Calculated properties

Formula, Symmetry, Case, Functional, Remark, Result
SrAl2TiO6, P4/mmm, -, PBEsol, -, mean electron mass 0.88 m_e
Ti2TaW3, P3m1, -0.8% (0001) biaxial strain, r²SCAN, -, volume 16 Å³/atom
Cr10FeSb6, P-31m, -, PBE, -, lattice constant a 7.935 Å; lattice constant c 5.440 Å
Pb4SnSe5, I4/mmm, +0.8% [001] uniaxial strain, PET-OMAD-S (machine-learned potential), -, "energy relative to the unstrained cell 0.647 meV/atom; uniaxial stress, positive in tension 0.921 GPa"
La2ZnTi3O10, I-4m2, pressure: 4 GPa, PBE, -, volume 12 Å³/atom
YTaIBr7, P1, -, PBE+D3(BJ), doubtful, hole mass (harmonic mean over directions) 1.343 m_e
WReSe3Te, P3m1, -, rev-vdW-DF2, -, net moment 0.1 μB/atom
ordered ZnS0.5Se0.5, R3m, -, PBEsol, -, lowest optical phonon at the zone centre (negative if imaginary) 60.87 cm⁻¹; mean electronic relative permittivity 6.718; long-wavelength refractive index (mean over directions) 2.592